Calculated properties

crystal & symmetry & method & calculated minimum vertical gap between the valence and conduction bands [eV] \\
\hline
orthorhombic molybdenum(III) bromide & Pmmn, no. 59 & r²SCAN & 2.06 \\